Calculations on the (100) surface of Mg4ZnO5 [C2/m] (8.6 Å film) with MACE-MPA-0 (machine-learned potential) yield a surface energy of 2.62 J m⁻².
Calculations on the (001) surface of CuSe2 [Pa-3] (9.1 Å film) with PBEsol yield a surface energy of 0.30 J m⁻².
Calculations on a ThCr2Si2-type SrCo2P2(101) slab (10.6 Å film) with MACE-MPA-0 (machine-learned potential) yield a surface energy of 1.19 J m⁻².
Calculations on a CuCrF4(100) slab [Cmmm, no. 65] (6.8 Å film) with SevenNet-l3i5 (machine-learned potential) yield a surface energy of 0.58 J m⁻².